1. KZn4P3 (R-3m): r²SCAN calculated smallest valence-to-conduction band gap at the same k-point 1.020 eV
2. intermetallic MgZr₇ (Immm): GGA-PBEsol ΔHf 0.0 eV/atom